Simulation summary

AlNb [Cmcm, No. 63]
functional: GGA-PBEsol
electrical resistivity at 300 K: 22.1 micro-ohm cm

AgCuTi2 [P4mm, No. 99]
functional: r²SCAN
N(E) within ~0.2 eV of E_F: 0.562 states/eV per atom
mean carrier speed at the Fermi energy: 3.779 10⁵ m/s
direction-averaged ω_p: 3.930 eV
unscreened plasma energy in the basal plane: 4.243 eV
ħω_p,c: 3.211 eV
ρ × λ (directional average): 12.99 10⁻¹⁶ Ω m²

Ge8SSe3Te4 [R-3m]
functional: PET-MAD-S 1.6 (machine-learned potential)
C44: 52.56 GPa
Voigt-Reuss-Hill Poisson ratio ν_VRH: 0.228
aggregate compressional wave velocity V_P: 4.228 km/s
S-wave velocity of the polycrystalline material: 2.511 km/s
Debye characteristic temperature from elastic data: 286.1 K

CoIrSi2 [P21, No. 4]
functional: MACE-MPA-0 (machine-learned potential)
volume per atom: 12.1 Å³/atom

In5AlAs6 [R3]
functional: MS-B86bl
remark: doubtful: it includes the strain energy of another functional's geometry
ΔH_f: -0.27 eV/atom

YCoC2 [Amm2]
functional: GGA-PBEsol
remark: without LO-TO splitting
ω_max(Γ): 1323 1/cm

AsSc2Te [P63/mmc, No. 194]
functional: r2SCAN+D3(BJ)-ATM
N(E) within ~0.2 eV of E_F: 0.517 states/eV per atom

ordered AlAs0.8Sb0.2 [I-4m2, No. 119]
functional: GGA-PBEsol
remark: without LO-TO splitting
ω_max(Γ): 374 1/cm

Al3ZnZr2 [R-3m, No. 166]
functional: PET-OMat-S (machine-learned potential)
volume per atom: 17.5 Å³/atom

ordered Ca2Ta0.5Nb0.5N3 [C2, No. 5]
functional: HISS
calculated VBM–CBM gap: 2.38 eV

Rh4Ru2Sc3Zr3 [I4/mmm, No. 139]
functional: HSE
ΔH_f: -1.07 eV/atom

SrYIr4 [F-43m]
functional: PBEsol+SOC
N(E) within ~0.2 eV of E_F: 0.923 states/eV per atom

SrAuGe3 [I4mm]
functional: rSCAN
remark: doubtful: it includes the strain energy of another functional's geometry
ΔH_f: -0.40 eV/atom

In2Ga4NP4As [P1], +1% biaxial strain in the (100) plane, other dimensions held
functional: r²SCAN
lowest ω_opt(Γ) (< 0 if imaginary): 69.98 1/cm

CNTa2V2 [P-3m1, No. 164]
functional: WC
calculated VBM–CBM gap: 0.00 eV

InRu3Ta2 [P4/mmm, No. 123]
functional: DFT-LDA
remark: doubtful: it includes the strain energy of another functional's geometry
ΔH_f: -0.29 eV/atom

lead disulfide [Fd-3m, No. 227], lattice parameters set to SnS2 values
functional: HSE
remark: without LO-TO splitting
ω_max(Γ): 305 1/cm

ordered InP0.6Sb0.4 [I-4m2, No. 119]
functional: r²SCAN
arithmetic mean of the Voigt and Reuss shear moduli: 28.22 GPa
E_Hill: 72.59 GPa
C11: 102.0 GPa
C12: 24.66 GPa
C13: 43.68 GPa

TiVW2 [P4/mmm, No. 123]
functional: HSE
calculated VBM–CBM gap: 0.00 eV

F6RbScSn [P1, No. 1]
functional: r²SCAN
remark: doubtful
static ε_r: 11.8

AsOsPd [F-43m, No. 216]
functional: RPA@r2SCAN
ΔH_f: 0.15 eV/atom

ordered Hf0.5Ti0.5Sn [P4/mmm, No. 123]
functional: r2SCAN+rVV10
ΔH_f: -0.26 eV/atom

pseudocubic P4Si3 [P-43m, No. 215], under biaxial strain of +1.5% in the (110) plane
functional: PBE0-1/3
calculated minimum direct band gap: 2.160 eV

HfZr4 [I4/m]
functional: HSEsol
remark: without LO-TO splitting
ω_max(Γ): 154 1/cm